DFT results

* amorphous SiO2 surface at a coverage of 4.1 OH per nm², surface O atom (bonded to Si, and to Si of the adsorbate; 0.4 Å below the adsorbate-free surface's top heavy atom; one of 2 alike) beside the adsorbed product of the step O-H* + O-SiPh(OMe)2* → (O)2SiPh(OMe)* + MeOH (earlier: SiPh(OMe)3 binds at O-H and loses OMe as MeOH), at a coverage of 0.69/nm²: r2SCAN ΔSCF on r2SCAN+rVV10 geometries (remark: its lab check passed, but had no case like this; one small patch, and a learned potential made the glass; the surface is metastable, as it has a lower form; the product may have lower forms) core-level O 1s binding energy (from the vacuum level of the adsorbate-free surface, calibrated to one measured line) 538.12 eV, core-level O 1s binding-energy shift (relative to the substrate's own line) -0.08 eV, initial-state part of the O 1s shift (relative to the substrate's own line) -0.06 eV, final-state (screening) part of the O 1s shift (relative to the substrate's own line) -0.02 eV